Simulation summary

| formula | symmetry | system | functional | remark | a_iso(¹⁷O) [MHz] | b(¹⁷O) in A∥ = a + 2b [MHz] | oxygen-17 quadrupole coupling constant (QCC) [MHz] | EFG asymmetry parameter η | Voronoi spin population of the atom [electrons] | site-projected net spin of s character (PAW sphere) [electrons] |
|---|---|---|---|---|---|---|---|---|---|---|
| monoclinic HfO2 | No. 14 | substitutional aluminum on the hafnium site next to hydrogen at an interstitial site (Al(Hf)–H(i)), charge +1, spin 1/2, about C1 symmetry, nucleus: O with 3 Hf at 2.13 to 2.20 Å, with the most spin | HSE06 hybrid DFT | a lower, rearranged state exists | -52.0 | -117 | -12.3 | 0.03 | 0.751 | 0.012 |